Calculated properties

[r2SCAN+rVV10 on rescaled r2SCAN geometries] titanium silicide (Ti₅Si₃) (P6₃/mcm), N at a vacancy trap on the Ti sublattice, N–vacancy complex on the most favourable inequivalent Ti site, 5-fold Ti coordination, with vacancy formation, N drawn from NH₃ giving off H₂, Ti reservoir the pure element (remark: not checked against measurements; a site further from the vacancy may bind it more): heat of solution without zero-point correction = 1.04 eV, ΔE_sol (with r2SCAN ZPE correction) = 0.60 eV
[r2SCAN+rVV10] uncovered (0001) face of ruthenium, band of the C-H stretch of CH3 bonded to N (the higher in wavenumber of 2 such; 2 modes per cell) at the reacting site before the step SiMe3* → SiMe2* + Me* (earlier: SiMe3(NMe2) dissociates at its bond to NMe2), simulation cell of 1.0 nm² (remark: such values missed their lab check in r2SCAN+rVV10): lowest harmonic frequency in the band = 2962 cm-1, harmonic frequency ω of the band's highest-frequency mode = 2968 cm-1
[rev-vdW-DF2] SiH₃ on Pt(111): adsorbate net charge from Bader charge analysis = 0.56 e, adsorption-induced work function change at a coverage of one adsorbate per 1.29 nm² = -0.12 eV, upper end of the adsorbate's harmonic vibrational spectrum = 2128 cm-1
[PBEsol on HSE06 geometries] 4H-SiC (P63mc), C on Si's site next to Mg on Si's site, 4H polytype, charge -1, spin 1/2, on the quasi-cubic site of Si and the quasi-cubic site of Si, about C1 symmetry, nucleus: C with 1 C at 1.57 Å, 2 Si at 1.92 to 1.93 Å and 1 Mg at 2.26 Å, with the most spin: isotropic HFCC for ¹³C = 45.9 MHz, ¹³C anisotropic hyperfine parameter b (A∥ = a + 2b) = 46.0 MHz, spin-up minus spin-down electron count in the atom's Voronoi cell = 0.485 electrons
[HSE] zinc-blende AlAs (F-43m), Si on Al's site next to Si on Al's site, in its lowest form at each charge (remark: the pair may not be bound; not checked against measurements): hydrostatic strain-induced shift in formation energy for charge state q = +2 at ΔV/V = -1.5%, with EF at the valence band maximum = -53 meV, hydrostatic strain-induced shift in formation energy for charge state q = +2 at ΔV/V = +1.5%, with EF at the valence band maximum = 53 meV, strain-induced change in formation energy of the defect in charge state +2 with the Fermi level at the valence band maximum, most favourable orientation, (001) biaxial strain of -2% = 68 meV, strain-induced change in formation energy of the defect in charge state +2 with the Fermi level at the valence band maximum, most favourable orientation, (001) biaxial strain of +2% = 325 meV, change in defect formation energy at -1% strain under uniaxial stress along [110] for charge state +2, most favorable orientation, Fermi level at the VBM = 102 meV, change in defect formation energy at +1% strain under uniaxial stress along [110] for charge state +2, most favorable orientation, Fermi level at the VBM = 79 meV
[HSE06 (partly with r2SCAN force constants) + T-matrix and Boltzmann transport] zinc oxide (ZnO), substitutional cobalt on the zinc site, 1 × 10^20 defects per cm^3, each with charge +1 and 4 unpaired electrons, no phonon scattering by free carriers (remark: the same calculation in r2SCAN missed its lab check on dopants that give free carriers; the defect's scattering is probably a little low; leaves out scattering by the defect's spin or reorientation; the change in the bonds probably reaches beyond the atoms calculated): lattice thermal conductivity perpendicular to the c axis at 300 K = 48.6 W/mK, lattice contribution to the thermal conductivity in the c direction at 300 K = 50.2 W/mK
[HSE] hexagonal La₂O₃, substitutional nickel on the lanthanum site, charge 0, spin 3/2, about C3v symmetry, nucleus: O with 1 Ni at 1.94 Å and 3 La at 2.35 Å, 1.94 Å from the atom with the most spin: integrated p spin density inside the atomic PAW sphere = 0.137 electrons
[r2SCAN+rVV10] bare Pd(111), C atom (bonded to 3 H and C; one of 2 alike) of intact adsorbed acetylacetone (enol), coverage 0.95 per nm²: shortest C-H bond distance = 1.09 Å, distance from C to its farthest bonded H neighbor = 1.10 Å, C-C bond distance = 1.51 Å, height z (z = 0 at the top heavy atom of the adsorbate-free surface) = 2.9 Å
[HSE06 ΔSCF on r2SCAN+rVV10 geometries] bare α-quartz SiO₂(0001), closed by siloxane bridges, C atom (in C3H8N; bonded to 3 H and N) of the adsorbed product of the step Hf(NEtMe)4 → Hf(NEtMe)3* + NEtMe*, coverage = 0.70/nm2 (remark: its lab check passed, but had no case like this; the product may have lower forms): BE(C 1s) relative to E_vac of the surface prior to adsorption (single-line experimental calibration) = 291.68 eV
[r2SCAN ΔSCF on r2SCAN+rVV10 geometries] uncovered (111) face of copper, C atom (in C4O4W; bonded to O and W; one of 2 alike) of the adsorbed product of the step W(CO)5* → W(CO)4* + CO* (earlier: W(CO)6 dissociates at its bond to CO), coverage = 1.14/nm2 (remark: its lab check passed, but had no case like this; the product may have lower forms): C 1s binding energy (referenced to the Fermi level, calibrated to one measured line) = 285.48 eV
[binary-encounter-Bethe (BEB) theory on G0W0 levels//ωB97X-D3(BJ)] gaseous Ni(PF3), name: (trifluorophosphine)nickel (remark: not checked against measurements): total electron-impact ionization cross section at 50 eV = 9.69 Å², total electron-impact ionization cross section at 70 eV = 11.0 Å², total electron-impact ionization cross section at 100 eV = 11.6 Å², total electron-impact ionization cross section at 200 eV = 10.7 Å², total electron-impact ionization cross section at 500 eV = 7.36 Å², total electron-impact ionization cross section at 1000 eV = 4.79 Å²
[r2SCAN+rVV10] one Pt atom on free-standing pristine monolayer 1H-WSe2, at 2% biaxial tension, at the transition state for passing through (remark: the top is a crossing of two electronic states): E_def of the sheet = 5.63 eV
[PBEsol ΔSCF on r2SCAN+rVV10 geometries] Si(111)-2×2 with adatoms plus rest atoms, clean, surface Si atom (bonded to 3 Si, and to Cl of the adsorbate; 0.2 Å above the adsorbate-free surface's top heavy atom) beside reacted SiCl4 (split into Cl3Si (on Si) and Cl (on Si)), coverage = 0.65/nm2 (remark: its lab check passed, but had no case like this; the real surface's full reconstruction is left out; other products may be lower): BE(Si 2p3/2) relative to E_vac of the surface prior to adsorption (single-line experimental calibration) = 105.13 eV, EB(Si 2p3/2) − EB(substrate Si 2p3/2) = 0.90 eV
[GGA-PBEsol] Fe_5/m-HfO₂(1̄11) with 2.3 terminal OH/nm² and 2.3 bridging OH/nm², most favorable adsorption geometry found, cluster unreacted with the surface (remark: the same calculation in r2SCAN+rVV10 missed its lab check; rests on an intact structure that is metastable against reacting with the surface; a cluster reacted with the surface in this method; the flat form isn't level): −E_form per atom of the adsorbed cluster, relative to isolated adatoms (positive = stable) = 1.49 eV, formation energy per atom relative to the bulk metal = 2.03 eV, binding energy per atom relative to free atoms (positive = bound) = 3.63 eV, E_frag (3 + 2 atoms, fragments adsorbed) = 2.27 eV
[HSE] sapphire (Al₂O₃), Ptᵢ migration, path: the lowest for long-range travel, charge 0 (remark: depends on the cell's size; not checked against measurements): migration barrier = 1.17 eV
[LAK on r2SCAN geometries] amorphous indium-gallium oxide (1:5 In:Ga), Ga atom (bonded to 4 O; to 5 O without the defect; 1.87 Å from the defect) at an O vacancy (charge +2; the missing O was bonded to 3 Ga; nearest metals Ga at 1.9 Å, Ga at 2.2 Å, Ga at 2.8 Å, Ga at 3.0 Å and Ga at 3.3 Å) (remark: such values missed their lab check; a learned potential made the glass; includes a lasting rearrangement of the glass): C_Q (e²qQ/h) of ⁷¹Ga = -26.6 MHz